Computed values

Formula	Symmetry	Functional	V/N [Å³ per atom]
SrCu2Ga5	Immm	r²SCAN	17.8
Co8NiSi4B2	I-42m, #121	r²SCAN	10.0